pristine Cu2O(111), C atom (bonded to 3 F and C; one of 2 alike) of intact adsorbed hexafluoroacetylacetone (enol), coverage 0.81 per nm²
functional: r2SCAN ΔSCF on r2SCAN+rVV10 geometries
remark: not checked against measurements; another termination may be more stable; the surface is metastable, as it has a lower form; includes a rearrangement of the slab; at best metastable, as a reacted form is lower
initial-state part of the C 1s shift (relative to C bonded to 3 F and C in gaseous Hhfac, a mean over 2 such atoms): -0.49 eV

α-alumina (R-3c), carbon–zirconium defect pair (C(O)–Zr(Al)), charge +1, atom: C with 1 O at 1.71 Å, 3 Al at 1.97 to 2.03 Å and 1 Zr at 2.16 Å, part of the defect
functional: r2SCAN ΔSCF
remark: such values missed their lab check
C 1s BE shift due to initial-state effects, relative to the C-on-Al defect at q = +1: -7.66 eV

bare (111)-oriented aluminum surface, C atom (in C8H13Pt; bonded to 3 C and Pt) of the adsorbed product of the step Pt(MeCp)Me3 → Pt(MeCp)Me2* + Me*, coverage 0.91 per nm²
functional: r2SCAN ΔSCF on r2SCAN+rVV10 geometries
remark: not checked against measurements; the product may have lower forms
initial-state part of the C 1s shift (relative to C bonded to 3 C and Pt in gaseous Pt(MeCp)Me3, after adding the adsorbate-free surface's work function): 0.22 eV

clean Si(100)-p(2×2) surface with asymmetric dimers, C atom (bonded to H and 2 C, and to Si of the surface) of intact adsorbed CoCp(CO)2, coverage 0.85 per nm²
functional: r2SCAN ΔSCF on r2SCAN+rVV10 geometries
remark: not checked against measurements; partly dissociated, with a bond stretched by over 18%
initial-state part of the C 1s shift (relative to C bonded to H, 2 C and Co in gaseous CoCp(CO)2): 0.43 eV

amine-functionalized monoclinic HfO2(001) bearing 3.8 bridging NH2 and 3.8 bridging OH groups per square nanometer, C atom (in CHO2; bonded to H and 2 O) of reacted HCOOH (split into CHO2 (on Hf) and H (on N)), coverage 0.95 per nm²
functional: r2SCAN ΔSCF on r2SCAN+rVV10 geometries
remark: not checked against measurements; the surface is metastable, as it has a lower form; other products may be lower
ΔEB^IS(C 1s) with respect to C bound to H and 2 O in gaseous HCOOH: 0.21 eV

bare Co(0001), C atom (bonded to 3 H and C; one of 2 alike) of intact adsorbed iPrOH, coverage 1.19 per nm²
functional: r2SCAN ΔSCF on r2SCAN+rVV10 geometries
remark: not checked against measurements
initial-state part of the C 1s shift (relative to C bonded to 3 H and C in gaseous iPrOH, a mean over 2 such atoms, after adding the adsorbate-free surface's work function): 1.18 eV

hydroxylated hexagonal La2O3(0001) surface at a coverage of 10.0 OH nm⁻², C atom (in C4H13HfN2O; bonded to 3 H and N; one of 4 alike) of the adsorbed product of the step O-Hf(NMe2)3* + H2O → O-Hf(NMe2)2(OH)* + HNMe2 (earlier: Hf(NMe2)4 binds at O-H and loses NMe2 as HNMe2), coverage 0.83 per nm²
functional: r2SCAN ΔSCF on r2SCAN+rVV10 geometries
remark: not checked against measurements; one of several forms of this termination; the surface is metastable, as it has a lower form; the product may have lower forms
initial-state C 1s chemical shift relative to C bonded to 3 H and N in gaseous Hf(NMe2)4, averaged over 8 such sites: -1.03 eV

amorphous InGaZnO4 surface at a coverage of 6.9 OH per nm², C atom (in C5HF6O2; bonded to O and 2 C; one of 2 alike) of reacted hexafluoroacetylacetone (enol) (split into C5HF6O2 (on Ga) and H (on O)), coverage 0.86 per nm²
functional: r2SCAN ΔSCF on r2SCAN+rVV10 geometries
remark: not checked against measurements; one small patch, and a learned potential made the glass; the surface is metastable, as it has a lower form; other products may be lower
initial-state part of the C 1s shift (relative to C bonded to O and 2 C in gaseous Hhfac, a mean over 2 such atoms): -0.35 eV

pristine monoclinic ZrO2(-111), C atom (in C2F3O2; bonded to 2 O and C) of reacted CF3COOH (split into C2F3O2 (on Zr) and H (on O)), coverage 0.75 per nm²
functional: r2SCAN ΔSCF on r2SCAN+rVV10 geometries
remark: not checked against measurements; other products may be lower
initial-state C 1s binding energy shift with respect to C bound to 2 O and another C in gaseous CF3COOH: -0.23 eV

pristine TiN(100), C atom (bonded to 2 H and 2 C) of intact adsorbed Si(nPr)(OMe)3, coverage 0.56 per nm²
functional: r2SCAN ΔSCF on r2SCAN+rVV10 geometries
remark: not checked against measurements
initial-state part of the C 1s shift (relative to C bonded to 2 H and 2 C in gaseous Si(nPr)(OMe)3, after adding the adsorbate-free surface's work function): 0.30 eV